First-principles data

| Formula | Space group | measured | Method | Remark | Result |
|---|---|---|---|---|---|
| NaBa4B3N6 | Im-3m | - | the Bethe-Salpeter equation (on r²SCAN's bands) | - | total oscillator strength density of the lowest-lying bright exciton 1.87 per nm³; oscillator strength of the first bright exciton along its strongest polarization direction 1.9 per nm³; Eb^BSE (lowest singlet exciton) 0.542 eV; energy spacing from the lowest singlet (S1) to the first bright excitonic state 153 meV |
| R-Nb2O5 | - | Nb2O5 (phase not stated): formation enthalpy = -455.2 kcal/mol (298 K, combustion calorimetry) | r²SCAN | - | enthalpy of formation -2.88 eV atom⁻¹ |
| ordered K0.5Na0.5SnI3 | R3, no. 146 | - | r²SCAN | - | magnetic moment 0.00 Bohr magnetons per atom |
| Rb2Ca2W3O12 | P213 | - | r²SCAN | - | magnetic moment 0.00 Bohr magnetons per atom |
| CsNi3TlSe2 (cesium nickel thallium selenide) | R-3m, no. 166 | - | r²SCAN | - | ρ 6.12 g/cm³; E_compound − E_competing phases 107 meV per atom; atomisation energy per atom 3.54 eV atom⁻¹; DOS(EF) 0.09 per eV per atom |
| BiAuO3 (bismuth gold oxide) | Pnma, no. 62 | - | r²SCAN | - | enthalpy of formation -0.76 eV atom⁻¹ |
| In7GeIrO8 | F-43m | - | r²SCAN | - | fractional four-phonon contribution to the inverse lifetime of heat-carrying phonons at room temperature from Boltzmann transport theory at the r2SCAN level 11 % |
| PrBiO3 | Pnma | - | r²SCAN | without LO-TO splitting | highest-frequency Γ mode without LO–TO splitting 546 cm^-1 |